DFT results

rev-vdW-DF2 gives yttrium orthotantalate in P-4m2 (remark: doubtful) a CBM effective mass of 0.69 m₀.

DFT-r2SCAN predicts that GeC2O6 in C222 has a CBM effective mass of 0.70 m₀.

DFT (LDA) predicts that GaAl2P2As in Cm (remark: doubtful) has a CBM effective mass of 0.32 m₀.

DFT-PBE gives gallium monoarsenide (shear strain of +1.5% between the [110] and [001] directions) a CBM effective mass of 0.03 m₀. When unstrained GaAs (F-43m) is measured, the electron mass is 0.068 m_e (Γ valley).

DFT-PBEsol predicts that Al2AsSb in Pmn21 (-4.5% uniaxial strain along [010], other dimensions held) has a CBM effective mass of 0.32 m₀.

DFT (LDA) predicts that HfZrS2Se2 in P3m1 (under biaxial strain of +2.4% in the (0001) plane) has a CBM effective mass of 0.59 m₀.

DFT-r2SCAN gives Pb2YInSe5 in Cmc21 a CBM effective mass of 0.26 m₀.

DFT-r2SCAN predicts that Pb6OTe5 in C2/m has a CBM effective mass of 0.18 m₀.

DFT (LDA) gives PbZnSeTe in P3m1 a CBM effective mass of 0.31 m₀.

DFT-PBEsol predicts that beta-bismuth orthoarsenate has a CBM effective mass of 0.58 m₀.

AM05 gives CaSrSn2O6 in P4/mmm (at 3 GPa) a CBM effective mass of 0.19 m₀.

DFT-PBEsol predicts that ordered Mg0.2Zn0.8O in C2/m (+0.75% strain applied along the [001] axis) has a CBM effective mass of 0.21 m₀.

LAK predicts that K4AgAuBi2 in C2/m (under biaxial strain of +1% in the (100) plane) has a CBM effective mass of 0.22 m₀.

DFT (LDA) gives B3N2P in Cm (-2.4% strain applied along the [010] axis) a CBM effective mass of 0.48 m₀.

DFT-PBE predicts that lanthanum lutetium oxide in P3m1 (remark: doubtful) has a CBM effective mass of 1.23 m₀.

DFT-PBE predicts that ZrHf3O8 in Cm has a CBM effective mass of 3.32 m₀.

PBE+D3(BJ) gives GaB5N3Sb3 in C2 a CBM effective mass of 0.54 m₀.

DFT-PBE gives lutetium orthoniobate in Cmmm (keeping the LaNbO4 lattice) a CBM effective mass of 1.02 m₀.

rev-vdW-DF2 gives Cd2Sc2InGaO8 in C2/m (under biaxial strain of -2% in the (010) plane) a CBM effective mass of 0.25 m₀.

DFT-PBEsol predicts that GaIn6P7 in R3m (under biaxial strain of -2.4% in the (0001) plane) has a CBM effective mass of 0.07 m₀.

RPBE+D3 predicts that InGa2AlO6 in R3 has a CBM effective mass of 0.23 m₀.

DFT-PBEsol predicts that TeSnO4 in Cmmm has a CBM effective mass of 0.44 m₀.

DFT-PBE predicts that ordered In0.2Al0.8P in R3m has a CBM effective mass of 0.35 m₀.

DFT-r2SCAN gives MgCoO2 in P3m1 (remark: not the ground state; doubtful) a CBM effective mass of 0.31 m₀.